Simulation summary

crystal; space group; theory; remark; result
NbMnRuRh; F-43m; r2SCAN; -; "L* 81; redness (a*) -2; CIELAB b* -1; metric chroma C*_ab 2"
GdCdGa; P-62m; r2SCAN; -; "mean atoms-in-molecules (AIM) charge on Gd 1.42 e; mean atoms-in-molecules (AIM) charge on Cd -0.37 e; mean atoms-in-molecules (AIM) charge on Ga -1.05 e"
Ta2NbMo3; P4/mmm; r2SCAN; -; "Ta 5d partial density of states at the Fermi level per eV per Ta atom 0.36; Nb 4d partial density of states at the Fermi level per eV per Nb atom 0.38; Mo 4d partial density of states at the Fermi level per eV per Mo atom 0.53"
SrCu4AsP2; P4/mmm; r2SCAN; metallic, and in good metals electrons carry most of the heat; "bulk-to-shear modulus ratio 2.19; compressional wave velocity 5.05 km s⁻¹; transverse acoustic velocity 2.69 km s⁻¹; average acoustic velocity 3.01 km s⁻¹; θ_Debye 355 K; κ_min 0.91 W/mK"
Pd2AgAl3; P4/mmm; r2SCAN; -; "reflectivity at 450 nm 52 %; reflectivity at 550 nm 50 %; reflectivity at 633 nm 47 %; reflectivity at 650 nm 45 %"
BaSrBi2O6; P21; r2SCAN; -; E_form -1.99 eV atom⁻¹
Cu6ScO8Cl; Fm-3m; r2SCAN; -; density of states at the Fermi level 0.12 per eV per atom
La2CuPtO6; P21/m; r2SCAN+U; -; magnitude of m_s(Cu) with SOC 0.61 μ_B
Zr2NiSn; P21/m; r2SCAN; -; density of states at the Fermi level 0.72 per eV per atom
Hf2ZnSi2; C2/m; r2SCAN; -; "n(Hf 5d) per atom summed over filled states 3.4; occupied Hf 5d band centre relative to E_F -2.77 eV; n(Zn 3d) per atom summed over filled states 9.9; occupied Zn 3d band centre relative to E_F -8.41 eV; n(Si 3p) per atom summed over filled states 3.2; occupied Si 3p band centre relative to E_F -4.22 eV"
RbCu2H3; Cmcm; r2SCAN; -; "n(Rb 4p) per atom summed over filled states 6.0; occupied Rb 4p band centre relative to the VBM -11.55 eV; n(Cu 3d) per atom summed over filled states 9.8; occupied Cu 3d band centre relative to the VBM -2.20 eV; n(H 1s) per atom summed over filled states 1.4; occupied H 1s band centre relative to the VBM -4.48 eV"
Ca2Au5Ga3; P-4m2; r2SCAN; -; DOS(E_F) (with SOC) 0.33 per eV per atom